LAK on r²SCAN geometries predicts that an In atom (bonded to 6 O at 2.13 to 2.32 Å) in amorphous oxide of In and Ga in the atomic ratio 2:1 (no defects, quench #7) (remark: such values missed their lab check, which had only other elements; a learned potential made the glass) has a ¹¹⁵In quadrupole coupling C_Q (eQV_zz/h) of -185 MHz.

HSE06 on r²SCAN geometries predicts that an In atom (bonded to 5 O; 3.75 Å from the defect) at interstitial H (charge -1; as a hydroxyl; nearest metals In at 2.4 Å, In at 2.7 Å, In at 2.7 Å, In at 3.3 Å and In at 3.4 Å) in amorphous In-Zn oxide (In:Zn = 2:1) (remark: such values missed their lab check, which had only other elements; a learned potential made the glass; it may ionize in a larger cell; metals trap two of the electrons, and in HSE06 such forms are almost never as stable as charge +1; the sign means little, as η is near 1) has a ¹¹⁵In quadrupole coupling C_Q (eQV_zz/h) of -240 MHz.